Calculated properties

When W2Be2C3 in R-3m is calculated with r2SCAN, the shear modulus G is 279.3 GPa and the Young's modulus is 651 GPa.

We ran r2SCAN+U on CrReO4 in P-1 and found that its shear modulus G is 127 GPa and its Young's modulus is 324 GPa.

When Mn3Cu4Si in R-3m is calculated with r2SCAN, the shear modulus G is 53 GPa and the Young's modulus is 137 GPa.

We ran r2SCAN on Co12Rh3Pt in Imm2 and found that its shear modulus G is 86 GPa and its Young's modulus is 229 GPa.

We ran r2SCAN on Ac2SiO5 in P21/c and found that its shear modulus G is 43 GPa and its Young's modulus is 111 GPa.

When Mn4Rh3Pt in P4/mmm is calculated with r2SCAN, the shear modulus G is 91 GPa and the Young's modulus is 231 GPa.

When BaHg2(AsO4)2 in P2_1/c is calculated with r2SCAN, the shear modulus G is 18 GPa and the Young's modulus is 48 GPa.

When CaHf2O5 in P2_1/c is calculated with r2SCAN, the shear modulus G is 110 GPa and the Young's modulus is 277 GPa.

We ran r2SCAN on Zr3Nb2Ge3 in P4bm and found that its shear modulus G is 92 GPa and its Young's modulus is 228 GPa.

We ran r2SCAN on Y2Fe2C in R-3m and found that its shear modulus G is 46 GPa and its Young's modulus is 118 GPa.

We ran r2SCAN on MnCo3Al2 in P4/mmm and found that its shear modulus G is 124 GPa and its Young's modulus is 304 GPa.

When HoVO4 (holmium orthovanadate) in P4/nbm is calculated with r2SCAN, the shear modulus G is 64 GPa and the Young's modulus is 170 GPa.

When ordered Ta0.25Nb0.75Mn2Sn in Pm-3m is calculated with PBEsol, the shear modulus G is 106 GPa and the Young's modulus is 273 GPa.

When Ti6Cr6SnGe5 in P21/m is calculated with r2SCAN, the shear modulus G is 70 GPa and the Young's modulus is 174 GPa.

We ran r2SCAN on NbCo2Pt in I4/mmm and found that its shear modulus G is 70 GPa and its Young's modulus is 188 GPa.

When Ti2VGa in F-43m is calculated with r2SCAN, the shear modulus G is 35 GPa and the Young's modulus is 95 GPa.